formula; system; functional; remark; transition-state energy relative to that on the clean surface, both referenced to the gas phase [eV]
reaction Ti(N(CH3)2)4* → Ti(CH3NCH2)(N(CH3)2)3* + H* on Si-terminated C54-TiSi2(111) precovered with 8.8 Cl per nm²; slab cell with a surface area of 1.82 nm²; optB88-vdW//rev-vdW-DF2; "the same calculation in rev-vdW-DF2 missed its lab check on clean surfaces' barriers; the layer has a lower arrangement that the search missed; the surface itself rearranges; the layer rearranges into a higher form than its reference, and a lower one may exist; may include a further rebuilding of the surface; the clean surface was searched harder than the layer; it binds differently on the clean surface"; 1.19
reaction H2* + Cl* → HCl* + H* on Si-terminated TaSi2(10-12) precovered with 9.2 Cl per nm²; slab cell with a surface area of 1.53 nm²; rev-vdW-DF2; "this method missed its lab check on clean surfaces' barriers; the layer has a lower arrangement that the search missed; the surface itself rearranges; may include a further rebuilding of the surface; the layer is metastable"; 1.30
SiH₄(a) → SiH₃(a) + H(a) on Si-terminated t-MoSi₂(112) predosed to a coverage of 4.8 Cl atoms/nm²; slab cell with a surface area of 1.24 nm²; RPBE//rev-vdW-DF2; the saddle has no imaginary mode on a rigid slab; 0.21
the reaction MoO2Br2* → MoO2Br* + Br* on Si-terminated Mo3Si(110) precovered with 17.7 Mo per nm²; 1.35 nm² cell; RPBE//rev-vdW-DF2; the clean surface's value is doubtful; -4.64
AlCl₃* → AlCl₂* + Cl* on a NiAl(110) slab (Al/Ni-terminated) with a preadsorbed EtCp coverage of 3.0 nm⁻²; slab cell with a surface area of 1.64 nm²; optB88-vdW//rev-vdW-DF2; "the same calculation in rev-vdW-DF2 missed its lab check on clean surfaces' barriers; it binds differently on the clean surface; the clean surface's cell may differ in width"; 0.37
elementary step HCHO* ⟶ CH₂* + O* on a Ru(0001) surface precovered with 4-isopropyltoluene at 0.6 nm⁻²; 1.59 nm² cell, cymene: p-cymene; RPBE//rev-vdW-DF2; the clean surface's cell may differ in width; 0.11
the reaction Cu(dmap)2* → Cu(dmap)* + dmap* on Al-terminated θ-CuAl2(001) precovered with 5.5 C2H5 per nm²; 1.83 nm² cell, dmap: 1-dimethylamino-2-propoxide; optB88-vdW//rev-vdW-DF2; "the same calculation in rev-vdW-DF2 missed its lab check on clean surfaces' barriers; the surface itself rearranges; the layer rearranges into a higher form than its reference, and a lower one may exist; the clean surface was searched harder than the layer; the clean surface's value is doubtful"; 4.11
the reaction SiH3Cl* → SiH2Cl* + H* on Ru/Si-terminated CsCl-type RuSi(110) precovered with 2.1 tmm per nm²; 0.97 nm² cell, tmm: trimethylenemethane; rev-vdW-DF2; "this method missed its lab check on clean surfaces' barriers; the clean surface's value is doubtful"; -0.10
Si₃H₈_ad → SiH₃SiH₂_ad + SiH₃_ad on Br-precovered NbSi₂(101̄2) (Si-term., 6.5 Br_ad/nm²); slab cell with a surface area of 1.53 nm²; rev-vdW-DF2; "this method missed its lab check on clean surfaces' barriers; the surface itself rearranges; the layer rearranges into a higher form than its reference, and a lower one may exist; only an estimate, as no saddle converged; it binds differently on the clean surface; the clean surface's value is doubtful"; 3.23
decomposition of surface-bound SiH(CH₃)₃ to surface-bound Si(CH₃)₃ and H on Mo(110) with 5.3 coadsorbed I atoms per nm²; slab cell with a surface area of 1.12 nm²; RPBE//rev-vdW-DF2; "the clean surface's value is doubtful; it binds differently on the clean surface"; 1.17
the reaction Ir(EtCp)(cod)* → Ir(cod)* + (EtCp)* on Ir(111) precovered with 5.6 CO per nm²; 1.61 nm² cell, cod: 1,5-cyclooctadiene; RPBE//rev-vdW-DF2; "the barrier may be too high, as the path starts above the reactants' lowest state; DFT didn't follow the whole path; the clean surface's value is doubtful"; 1.00
surface reaction SiH₃Cl* → SiH₃* + Cl* over NiSi(111) (Ni/Si termination) at an iPr-dad coverage of 0.6 per nm²; 1.54 nm² cell, iPr-dad: 1,4-diisopropyl-1,4-diazabutadiene; rev-vdW-DF2; "this method missed its lab check on clean surfaces' barriers; the clean surface was searched harder than the layer; the saddle is mainly another motion than the bond's breaking; the clean surface's cell may differ in width; further bonds break past the saddle"; -0.37